DFT results

the gas-phase abstraction Si(CH3)3(N(CH3)2) + H → Si(CH3)3(N(CH2)(CH3)) + H2 was studied in r2SCAN-D4//ωB97X-D3(BJ) (remark: the same calculation in ωB97M-V missed its lab check on activation energies), where its activation enthalpy at 298 K (from separated reactants, doublet path) equals -22.3 kJ/mol.

Within HSE06 ΔSCF on r2SCAN+rVV10 geometries, a C atom (in C10H12HfLaO3; bonded to H, 2 C and La; one of 10 alike) of the adsorbed product of the step Hf-O-H* + LaCp3 → Hf-O-La(C5H5)2* + CpH (earlier: HfCl4 binds at O-H and loses Cl as HCl, then H2O replaces the grafted group's Cl with OH, releasing HCl (three times)) on hydroxylated α-cristobalite SiO2(101) (single silanols, 4.9 OH/nm²) (coverage 0.61 per nm²) (remark: its lab check passed, but had no case like this; the product may have lower forms; less sure, as electrons probably drifted into a level that the hole pulls down) is found to have a core-level C 1s binding energy (from the vacuum level of the adsorbate-free surface, calibrated to one measured line) of 289.75 eV.

Within r2SCAN+rVV10, the ligand transfer F* + SiHCl(CH3)2 → Cl* + SiHF(CH3)2, which hands Cl to a top Y atom (originally bonded to 8 F) on YF3 surface with (010) orientation (1.66 nm² cell) (remark: not checked against measurements) is found to have an adsorption energy before reaction (negative if bound) of -0.62 eV, a reaction energy (from the separated reactants to the separated products) of -0.27 eV, a reaction energy (from the separated reactants to the adsorbed products, before desorption) of -1.05 eV and a desorption energy of the gaseous product of 0.78 eV.

the third transition state in the aqueous cleavage of the Si-O bond of Si(OH)3-OSiH3 (a cluster model of SiO2) by HF with H3O⁺ (3 further explicit waters, etchant at 1 mol/L, its parts already together, associative path; at this point: Si-O breaks) was studied in ωB97M-V/SMD//B3LYP-D4, where its Si-O Wiberg bond order (bond to the leaving group) equals 0.20, its intrinsic atomic orbital charge on the central Si equals 1.97 e and its intrinsic atomic orbital charge on the leaving O equals -0.88 e.

gaseous GeO (name: germanium monoxide) was studied in PBE0-D3(BJ)//ωB97X-D3(BJ) (remark: not checked against measurements), where its adiabatic ionization energy equals 10.70 eV, its vertical electron affinity equals 0.27 eV, its adiabatic electron affinity equals 0.35 eV and its anion vertical detachment energy equals 0.41 eV.

Within optB86b-vdW on r2SCAN geometries, W impurity in RuAl (ruthenium monoaluminide) (Pm-3m, #221) (rich limits set by the pure elements or spontaneous vacancies, ignoring other compounds) (remark: the same calculation in r2SCAN missed its lab check; this route is in doubt) is found to have an equilibrium activation energy of diffusion by Ru vacancies, from its most stable site (Ru-rich) of 5.92 eV, an equilibrium activation energy of diffusion by Al vacancies, from its most stable site (Ru-rich) of 6.81 eV, an equilibrium activation energy of diffusion by Ru vacancies, from its most stable site (Al-rich) of 2.35 eV and an equilibrium activation energy of diffusion by Al vacancies, from its most stable site (Al-rich) of 8.27 eV.

I adatom layer on the (111) face of platinum (1.29 nm² cell) was studied in harmonic free energies on r2SCAN+rVV10//rev-vdW-DF2 (remark: rough, and ignores reactions; a lower bound, as no denser layer was counted), where its equilibrium coverage (200 °C, under 10 Pa of I2) equals 7.0 per nm².

Within r2SCAN, the P21/c phase of HfO2 (clamped to the polar phase's (111) plane at +3% biaxial strain, in its own lowest orientation) (remark: not checked against measurements) is found to have a mean static permittivity (at fixed strain) of 18.9, a static permittivity normal to the film (at fixed strain, with its long axis at about 55° to the film's normal, its twofold axis at about 55° to the film's normal and the normal within its obtuse angle) of 19.2, a mean optical permittivity of 4.66, a lowest principal static permittivity (at fixed strain) of 15.2, a middle principal static permittivity (at fixed strain) of 19.9 and a highest principal static permittivity (at fixed strain) of 21.7.

Within LAK on r2SCAN geometries, an In atom (neighbours O at 2.01, 2.10, 2.21, 2.23 and 2.28 Å; nearest metal Zn at 3.01 Å; 2.24 Å from the defect) at an O vacancy (charge +1; the missing O was bonded to 1 In, 1 Ga and 2 Zn; nearest metals Zn at 1.9 Å, Zn at 1.9 Å, In at 2.2 Å, Ga at 2.9 Å and Ga at 3.6 Å) in amorphous multicomponent oxide with In, Ga and Zn cations in a mole ratio of 1:1:2 (remark: not checked against measurements; a learned potential made the glass; it may ionize in a larger cell; the isotropic part lacks core polarization; this form is never the stable one in HSE06) is found to have an isotropic ¹¹⁵In hyperfine coupling of 113 MHz, a principal ¹¹⁵In hyperfine value (smallest in size) of 92.0 MHz, a principal ¹¹⁵In hyperfine value (middle in size) of 98.0 MHz and a principal ¹¹⁵In hyperfine value (largest in size) of 149 MHz.

Within HSE06 (partly with r2SCAN force constants) + T-matrix and Boltzmann transport, the oxygen monovacancy (V_O) in ZnInGaO4 (IGZO) (R3m, #160) (ordered model, (3 Ga + 1 Zn)-coordinated O site, charge +2, no free-carrier scattering, averaged over directions) (remark: the same calculation in r2SCAN missed its lab check on dopants that give free carriers; the defect's scattering is probably a little low; the change in the bonds probably reaches beyond the atoms calculated; the real, disordered material conducts heat much less well; a lower structure may have been missed; this charge state may not be the stable one) is found to have a threshold defect concentration (lowering the lattice thermal conductivity at 300 K by 10%) of 4e+19 cm⁻³ and a threshold defect concentration (lowering the lattice thermal conductivity at 300 K by 50%) of 7e+20 cm⁻³.

Within r2SCAN, an unsupported (110) film with a thickness of 0.68 nm, made of MoSi2 (moly disilicide) (I4/mmm, #139) (3 atomic layers, with 5.6 N atoms/nm² adsorbed in an ordered layer on the top face) is found to have a height of N above the film's highest atom of 0.92 Å and a shortest distance from adsorbed N to Si of 1.72 Å.

An O atom (bonded to 2 In, 1 Ga and 1 Zn at 1.97 to 2.27 Å) in amorphous multicomponent oxide with In, Ga and Zn cations in a mole ratio of 3:1:1 (defect-free, quenched sample 1) was studied in LAK on r2SCAN geometries (remark: such values missed their lab check; a learned potential made the glass), where its quadrupole coupling C_Q of ¹⁷O equals 1.02 MHz.

The reaction Si-H* + Hf(NMe2)4 → Si-NMe2* + HfH(NMe2)3 (Hf(NMe2)4 = tetrakis(dimethylamido)hafnium) on 4H-SiC(0001), with one H on each top Si atom (0.98 nm² cell) was studied in HSE06-D3(BJ)//r2SCAN+rVV10 (remark: not checked against measurements; on the hexagonally stacked one of this polytype's two terraces), where its reaction energy (from the separated reactants to the separated products) equals 0.70 eV.

Within rev-vdW-DF2//r2SCAN+rVV10, the reaction Si-H* + SiH3(NSi2H6) → Si-NSi2H6* + SiH4 on Si(100)-(2×1) with two H per dimer, one on each dimer atom (1.18 nm² cell) (remark: not checked against measurements) is found to have a reaction energy (from the separated reactants to the adsorbed products) of -0.34 eV, a reaction energy (from the separated reactants to the separated products) of -0.18 eV and a desorption energy of the gaseous product of 0.15 eV.

Within HSE06, zinc-doped tetragonal Hf0.5Zr0.5O2 (space group P42/nmc) with Zn on 9.38% of its cation sites and compensating vacancies on 4.69% of its O sites (stress-free, one quasi-random Zr15Hf14Zn3O61 cell) (remark: not checked against measurements; the tetragonal cell is distorted, and is tetragonal only on average) is found to have a shortest edge of the pseudocubic cell of 5.075 Å, a middle edge of the pseudocubic cell of 5.117 Å and a longest edge of the pseudocubic cell of 5.132 Å.

The reaction WF5* + H2 → WHF4* + HF on a-Al2O3 (7.2 OH/nm²) bearing O-WF5* from O-H* + WF6 → O-WF5* + HF (1.11 nm² cell) was studied in r2SCAN+rVV10 (remark: one patch of a glass that a learned potential made; the precursor's own reaction is doubtful; the slab has a lower form), where its H-F distance at the transition state (a bond that the reaction forms) equals 1.13 Å, its W-H distance at the transition state (a bond that the reaction forms) equals 1.85 Å, its H-H distance at the transition state (a bond that the reaction breaks) equals 1.03 Å, its W-F distance at the transition state (a bond that the reaction breaks) equals 2.28 Å, its lower bound on the transition state's imaginary frequency equals 453 cm-1 and its zero-point correction to the transition-state energy (relative to the separated reactants) equals 0.14 eV.

the gas-phase dissociative ionization e⁻ + Mo(CO)(PMe3) → Mo(CO) + PMe3⁺ + 2 e⁻ was studied in B2GP-PLYP-D3(BJ)//ωB97X-D3(BJ) (remark: not checked against measurements; spin-contaminated), where its thermochemical threshold energy at 0 K equals 9.73 eV.

Within r2SCAN + transition-state theory with r2SCAN vibrations, Ru2Si (Pnma) (stoichiometric crystal) (remark: this method missed its lab check on diffusion in compounds; a lower path may exist) is found to have a Arrhenius activation energy at 300 °C of the net-transport (not tracer) diffusivity of Ru (along c) of 3.22 eV, a log10 of the net-transport (not tracer) diffusivity of Ru in cm²/s at 100 °C (along c) of -44.4, a log10 of the net-transport (not tracer) diffusivity of Ru in cm²/s at 300 °C (along c) of -29.2, a log10 of the net-transport (not tracer) diffusivity of Ru in cm²/s at 400 °C (along c) of -25.0, a prefactor of the net-transport (not tracer) diffusivity of Ru (along c) of 0.1 cm²/s and an activation volume of the net-transport (not tracer) diffusivity of Ru (along c) of 0.98 atomic volumes.

Within r2SCAN+rVV10//rev-vdW-DF2, atomic I on the Si-terminated C54-TiSi2(111) surface precovered with 17.6 Si atoms/nm² (1.36 nm² cell) (remark: the same calculation in rev-vdW-DF2 missed its lab check on clean surfaces; the surface itself rearranges; the layer rearranges into a lower form than its reference; the layer has a lower arrangement that the search missed; the search may have missed a lower arrangement of the layer) is found to have an adsorption energy (negative if bound) of -2.92 eV and a change in adsorption energy from the clean surface (positive if weaker) of -0.47 eV.

Within harmonic transition-state theory on optB88-vdW//rev-vdW-DF2, the reaction PhEt* → cyclo[C(CHCH3)CHCHCHCHCH]* + H* on Ru(0001) (PhEt: ethylbenzene) (remark: the same calculation in rev-vdW-DF2 missed its lab check on barriers) is found to have a log10 of the forward rate constant in s⁻¹ (200 °C) of 11.0, a log10 of the forward rate constant in s⁻¹ (300 °C) of 11.2, a log10 of the forward rate constant in s⁻¹ (400 °C) of 11.4, a log10 of the backward rate constant in s⁻¹ (300 °C, per site at unit coverages) of 6.3 and a log10 of the reaction probability per collision from the gas (300 °C) of 0.0.

A Ga atom (neighbours O at 1.89, 1.95, 1.96 and 2.00 Å; H at 1.69 Å; nearest metal In at 2.96 Å; 1.69 Å from the defect) at an O vacancy holding two H (charge 0; as two H on metals; the missing O was bonded to 2 In, 1 Ga and 1 Zn; nearest metals Zn at 1.9 Å, In at 2.2 Å, Ga at 2.3 Å, In at 2.6 Å and Zn at 3.1 Å) in amorphous multicomponent oxide with In, Ga and Zn cations in a mole ratio of 2:1:2 was studied in HSE06 ΔSCF on r2SCAN geometries (remark: not checked against measurements; a learned potential made the glass; includes a lasting rearrangement of the glass), where its core-level Ga 2p binding-energy shift (relative to its element's mean in the defect-free film) equals 0.18 eV.

Within ωB97M-V//ωB97X-D3(BJ), the SeO2⁺ + Br + 2e⁻ channel in electron ionization of gaseous SeO2Br (remark: not checked against measurements) is found to have a thermochemical threshold energy at 0 K of 11.65 eV.

Within CCSD(T)//ωB97X-D3(BJ), the gas-phase ion-pair formation e⁻ + EtOH → CH2CH2OH⁺ (rearranged) + H⁻ + e⁻ (parent molecule: ethanol) (remark: not checked against measurements) is found to have a thermochemical threshold energy at 0 K of 10.02 eV.

The etch step *TiCl2 + *O + HF(g) + H2O(g) → *TiCl2-F + *O-H + H2O(g) (HF splitting its H-F bond over TiCl2 and O, with H2O as the proton's relay) on chlorinated (110) surface of rutile TiO2 bearing 2.6 Cl/nm² at terminal sites and 2.6 Cl/nm² at bridging sites (at a site where one Ti atom starts bonded to O at 1.83, O at 1.84, O at 1.96, O at 2.01, Cl at 2.47, Cl at 2.50 Å, 1.15 nm² cell) was studied in ωB97M-V//r2SCAN+rVV10 (remark: not checked against measurements; includes the strain of a crowded layer; other bonds change too; sensitive to the slab's thickness; the product isn't quite the equation's), where its reaction energy (from the separated reactants to the separated products) equals -0.57 eV, its reaction energy (from the separated reactants to the adsorbed products, before desorption) equals -1.38 eV and its desorption energy of the gaseous product equals 0.81 eV.